{"formula": "trigonal HfS2Se2Sn", "sg": "P-3m1, #164", "xc": "HSE06+D3(BJ)", "calculated widest gap near the Fermi level [eV]": 0.895, "calculated gap between filled and empty levels [eV]": 0.895}
{"formula": "orthorhombic Co5TaTi6", "sg": "Immm, #71", "case": "neutral Ti vacancy (V_Ti) (next to 7 Co, 1 Ta and 6 Ti), simulation box of 24 atoms", "xc": "PBEsol", "density of states within about 0.4 eV of the Fermi level [states/eV per atom]": 1.037, "spin polarisation near the Fermi level [%]": 2.96, "largest spin moment on one atom [μB]": 0.363}